Calculated properties

HSE gives Ag substituting for Sr in Sr2Cu3O5 (Cmmm) (1 in 8) (remark: doubtful: the cells may differ in a second way, such as a distortion that only some of them made, so their differences needn't come from the stated change) a D(E) averaged from about 0.4 eV below to about 0.4 eV above E_F of 0.208 states/eV per atom.
r²SCAN predicts that Mo3Nb3CN5 (P3m1) has a D(E) averaged from about 0.4 eV below to about 0.4 eV above E_F of 0.437 states/eV per atom.
GGA-PBEsol predicts that a manganese-on-iron substitution in Ni2PdFeN (P4/mmm) (1 out of 6) has an a of 3.757 Å, a unit-cell edge length c of 3.795 Å, a mean distance between the dopant and its 2 nearest neighbours of 1.913 Å and a relative change in volume per atom of 0.336 %.
SCAN+rVV10 predicts that CoMgO3 (R-3) has a calculated band gap of 0.00 eV.
r²SCAN predicts that a (11-20)-oriented slab of NiCoFe3 (around 7 angstroms thick, outermost iron swapped out for aluminum) has a magnetic moment per atom of 1.51 μ_B/atom.
GGA-PBEsol predicts that a neutral titanium vacancy in Al3NbTi2 (Cmmm) (36-site supercell) has a D(E) averaged from about 0.4 eV below to about 0.4 eV above E_F of 0.738 states/eV per atom.
r²SCAN predicts that a copper-on-zinc substitution (site 3 of 3) in Zn3Hg3S4Se2 (Pmm2) (1 out of 6) has an a of 3.983 Å, a unit cell dimension b of 4.015 Å, a unit-cell edge length c of 17.53 Å, a mean distance between the dopant and its 4 nearest neighbours of 2.306 Å and a relative change in volume per atom of -1.122 %.
GGA-PBEsol gives the (110) surface of AgAuMn (I4mm) (11.8 Å thick) a magnetic moment per atom of 1.38 μ_B/atom.